First-principles data

Q: What does HSEsol give for Tl substituting for Al in AuAl (Pnma) (25% Tl)?
A: The density of states within about 0.4 eV of the Fermi level is 0.208 states/eV per atom.

Q: What does HISS give for a film with its surfaces parallel to the (001) planes of yttrium oxide (Y$_{2}$O$_{3}$) (film thickness ~13 Å)?
A: The calculated band gap is 3.95 eV.

Q: What does DFT (LDA) give for an Al atom occupying an In lattice site (AlIn) in hexagonal Y$_{6}$FeIn$_{2}$ (P$\bar{6}$2m) (1 in every 6 substituted)?
A: The density of states within about 0.4 eV of the Fermi level is 1.376 states/eV per atom, the net spin moment of the cell is 0.083 μB and the largest spin moment on one atom is 1.137 μB.

Q: What does DFT (LDA) give for orthorhombic CrCl$_{2}$I (Cmcm) (remark: not the ground state)?
A: The magnetic moment is 0.75 μB per atom.

Task: estimate the HSEsol result for B2 uranium arsenide.
Answer: magnetic moment 1.44 μB per atom

Task: estimate the hybrid DFT (HSE06) result for triclinic Ir$_{4}$P$_{5}$N$_{3}$ (P1).
Answer: mean distance from P to its nearest neighbour 1.838 Å

Task: estimate the DFT (r2SCAN) result for a neutral missing P atom (VP) (next to 1 Nb and 5 Ta) in orthorhombic Ta$_{3}$NbP$_{4}$ (Imm2) (32-atom simulation cell, with respect to the elemental phases).
Answer: formation energy 4.45 eV

Q: What does DFT (r2SCAN) give for a (101) film of PtSi (about 8 Å thick)?
A: The density of states within about 0.2 eV of the Fermi level is 0.440 states/eV per atom.

Task: estimate the DFT (r2SCAN) result for the (010) face of monoclinic Ca$_{2}$FeReO$_{6}$ (P2$_{1}$/c) (film 5.5 angstroms in thickness).
Answer: magnetic moment 0.50 μB per atom

Task: estimate the OFR2 result for Heusler LiNi$_{2}$Ge.
Answer: density of states within about 0.4 eV of the Fermi level 0.594 states/eV per atom

Task: estimate the hybrid DFT (HSE06) result for a neutral Cs-on-Rb antisite (CsRb) in cubic CsRbHgTe (F$\bar{4}$3m) (32-atom supercell).
Answer: mean outward shift of the defect site's first shell of neighbours 0.062 Å and largest shift of a host atom 0.070 Å

Q: What does PBEsol+DMFT give for tetragonal IrCo$_{2}$Ni (P4/mmm)?
A: The largest lasting moment of a d shell in the paramagnet is 0.887 μB and the largest instantaneous moment of a d shell is 1.671 μB.

Task: estimate the HISS result for the (001) face of tetragonal Rh$_{4}$InSn$_{6}$ (I$\bar{4}$2m) (film 4.8 angstroms in thickness) (remark: doubtful: it includes the strain energy of another functional's geometry).
Answer: surface energy 1.21 J/m²

Q: What does hybrid DFT (HSE06) give for the (010) face of monoclinic Hf$_{2}$N$_{2}$O (P2$_{1}$/m) (film 6.8 angstroms in thickness)?
A: The mean distance to the nearest neighbour is 2.000 Å, the distance between the film's outermost nuclei is 5.850 Å and the shortest distance between two atoms is 1.928 Å.

Task: estimate the DFT (r2SCAN) result for tetragonal Ga$_{4}$AlP$_{4}$As (I$\bar{4}$m2).
Answer: formation energy -0.55 eV per atom

Task: estimate the optB88-vdW result for a Br atom occupying a Te lattice site (BrTe) in rhombohedral LaYBiTe (R3m) (1 in every 7 substituted).
Answer: density of states within about 0.4 eV of the Fermi level 0.556 states/eV per atom

Task: estimate the DFT (r2SCAN) result for a P atom occupying an O lattice site (PO) in cubic Ba$_{2}$SnTiO$_{6}$ (Fm$\bar{3}$m) (4.17% P doping).
Answer: mean distance from the doped site to its 2 nearest neighbours 2.304 Å and change in volume per atom 4.063 %

Task: estimate the DFT (r2SCAN) result for the (001) face of monoclinic potassium dithiomolybdate (K$_{2}$MoO$_{2}$S$_{2}$) (C2/c) (film 4.1 angstroms in thickness).
Answer: ionization energy 5.94 eV

Task: estimate the DFT-PBEsol result for the (11-20) surface of PdNiF6 (R-3) (4.9 Å film).
Answer: electron affinity 7.89 eV

Task: estimate the DFT-PBEsol result for In substituting for Si in Pt3Si (C2/m) (1 in 8).
Answer: density of states within about 0.4 eV of the Fermi level 0.383 states/eV per atom

Task: estimate the rev-vdW-DF2 result for Nb2SiSSe (P3m1).
Answer: volume 19.6 Å³ per atom

Q: What does DFT (r2SCAN) give for monoclinic HfNb$_{5}$C$_{4}$ (C2/m)?
A: The formation energy is -0.70 eV per atom.

Task: estimate the hybrid DFT (HSE06) result for the (001) surface of ZrP2O7 (Pnnm) (10.9 Å film).
Answer: ionization energy 9.29 eV

Task: estimate the DFT (LDA) result for a Ga atom occupying a Hf lattice site (GaHf) in tetragonal dihafnium silicide (Hf$_{2}$Si) (I4/mcm) (1 in every 16 substituted).
Answer: density of states within about 0.4 eV of the Fermi level 0.544 states/eV per atom

Task: estimate the HLE16 result for the (11$\bar{2}$0) face of trigonal SrPb$_{2}$Te$_{3}$ (P$\bar{3}$m1) (film 11.5 angstroms in thickness).
Answer: ionization energy 5.25 eV

Task: estimate the PET-OMat-S (machine-learned potential) result for tetragonal Mg$_{4}$ZnGa (P4/mmm).
Answer: lowest optical phonon at the zone centre (negative if imaginary) 64.25 cm⁻¹

Q: What does hybrid DFT (HSE06) give for the (010) face of monoclinic NaHClBr (Cm) (film 8.8 angstroms in thickness)?
A: The electron affinity is 1.95 eV.

Task: estimate the DFT (r2SCAN) result for the (001) face of orthorhombic In$_{2}$SnO$_{5}$ (Cmcm) (film 5.2 angstroms in thickness).
Answer: electron affinity 4.45 eV

Q: What does DFT-PBEsol give for Zr6PdTe2 (P-62m)?
A: The lowest optical phonon at the zone centre (negative if imaginary) is 98.88 cm⁻¹.

Q: What does OFR2 give for a Ta atom occupying a Zr lattice site (TaZr) (8-fold site) in hexagonal Zr$_{5}$NiSb$_{3}$ (P6$_{3}$/mcm) (1 in every 20 substituted)?
A: The density of states within about 0.4 eV of the Fermi level is 0.646 states/eV per atom.

Task: estimate the r2SCAN+D3(BJ) result for a 2D form of monoclinic V$_{2}$Sn$_{2}$S$_{5}$Se$_{3}$ (Cm) (2 layers thick).
Answer: mean distance to the nearest neighbour 2.452 Å, height between the outermost atoms 8.916 Å and mean spacing of the layers 5.915 Å

Q: What does hybrid DFT (HSE06) give for a neutral Sn-on-As antisite (SnAs) in triclinic AuSnAs (P1) (36-atom simulation cell, with respect to the elemental phases) (remark: doubtful: it includes the strain energy of another functional's geometry)?
A: The formation energy is 0.60 eV.